PET-OMAD-S (machine-learned potential) predicts that AuCdSn2 (space group P-6m2) (P-6m2 order with 75% unlike pairs) has a configurational energy relative to the ordered P-6m2 structure containing 50% unlike pairs of -15.11 meV atom⁻¹.